{"compound": "Cu at the Σ3 (111)[1-10] symmetric tilt grain boundary in bcc W", "system": "interstitial, 2.87 solute atoms per nm²", "method": "LAK + Landauer transport", "remark": "the same calculation in r2SCAN missed its lab check on pure metals' clean boundaries; may not be converged", "RA_doped − RA_clean [fΩ m²]": -0.29, "specific resistance [fΩ m²]": 1.38, "⟨R⟩, average electron reflection probability [%]": 50.5, "G/A (Landauer) [×10¹⁵ S/m²]": 0.3648}